DFT results

ωB97M-V//ωB97X-D3(BJ) run on the gas-phase ligand exchange Ta(N(CH3)2)5 + SiH2Cl2 → TaH(N(CH3)2)4 + SiHCl2N(CH3)2 (remark: not checked against measurements) finished: enthalpy change at 298 K from the separated reactants to the singlet activated complex of step 2 of 2 = 1.0 kJ mol⁻¹